DFT results

Ba6InMg2 [#69] was studied in r2SCAN meta-GGA, where its μ_0M_s equals 0.005 T and its degree of spin polarisation at the Fermi energy equals 1 %.
Ba14CaN6Na7 [#167] was studied in r2SCAN+rVV10, where its μ_0M_s equals 0.004 T and its degree of spin polarisation at the Fermi energy equals -5 %.
GaLa4Mg [#6] was studied in r2SCAN meta-GGA, where its μ_0M_s equals 0.041 T and its degree of spin polarisation at the Fermi energy equals 0.0 %.
Within r2SCAN meta-GGA, CoPd2Pt5 [#69] is found to have a μ_0M_s of 0.42 T and a degree of spin polarisation at the Fermi energy of -26 %.
Within r2SCAN meta-GGA, Ag4Ba3Ca2 [#12] is found to have a μ_0M_s of 0.021 T and a degree of spin polarisation at the Fermi energy of 13 %.
Cl8PuSr2 [#12] was studied in r2SCAN+rVV10, where its μ_0M_s equals 0.15 T.
Within r2SCAN+U, NiO8RbTc2 [#12] is found to have a μ_0M_s of 0.058 T and a degree of spin polarisation at the Fermi energy of -100 %.
Within r2SCAN meta-GGA, FeNb2Pd [#123] is found to have a μ_0M_s of 0.27 T and a degree of spin polarisation at the Fermi energy of 24 %.
Within r2SCAN+U+rVV10, Cl6FeInRb [#5] is found to have a μ_0M_s of 0.18 T.
Cr2NiRh9 [#123] was studied in r2SCAN meta-GGA, where its μ_0M_s equals 0.12 T and its degree of spin polarisation at the Fermi energy equals 29 %.
Within r2SCAN+rVV10, FeAgSb6 [C2/m] is found to have a μ_0M_s of 0.039 T and a degree of spin polarisation at the Fermi energy of 19 %.
BaSc2Sb2 [I4/mmm] was studied in r2SCAN+rVV10, where its μ_0M_s equals 0.13 T and its degree of spin polarisation at the Fermi energy equals 47 %.
Within r2SCAN+U, MgMn5O24P6Ti [#1] is found to have a μ_0M_s of 0.32 T.
Within r2SCAN+U+rVV10, Cl9TeW [#2] is found to have a μ_0M_s of 0.040 T.
Within r2SCAN+U, Ca2CrO6W [#2] is found to have a μ_0M_s of 0.20 T.
Within r2SCAN meta-GGA, NiPt [Pmma] is found to have a μ_0M_s of 0.60 T and a degree of spin polarisation at the Fermi energy of -65 %. Measurements on NiPt (disordered, Fm-3m) find a saturation moment per atom of 0.25 μB (disordered, vibrating sample magnetometer).
Ni12Sc [#139] was studied in r2SCAN meta-GGA, where its μ_0M_s equals 0.55 T and its degree of spin polarisation at the Fermi energy equals -76 %.
MnZn2 [#139] was studied in r2SCAN meta-GGA, where its μ_0M_s equals 1.03 T and its degree of spin polarisation at the Fermi energy equals -30 %.
CoF6LiRu [#163] was studied in r2SCAN+U, where its μ_0M_s equals 0.48 T.
MgZr3Rh2 [P4mm] was studied in r2SCAN meta-GGA, where its μ_0M_s equals 0.10 T and its degree of spin polarisation at the Fermi energy equals 2 %.
Within r2SCAN meta-GGA, CoMg [#227] is found to have a μ_0M_s of 0.61 T and a degree of spin polarisation at the Fermi energy of -51 %.
Within r2SCAN meta-GGA, Au3CsF12Na4 [#204] is found to have a μ_0M_s of 0.078 T and a degree of spin polarisation at the Fermi energy of 100 %.
Within r2SCAN meta-GGA, Mn2Fe [Cmcm] is found to have a μ_0M_s of 0.70 T and a degree of spin polarisation at the Fermi energy of -25 %.
AlNi4Pt [#12] was studied in r2SCAN meta-GGA, where its μ_0M_s equals 0.38 T and its degree of spin polarisation at the Fermi energy equals -66 %.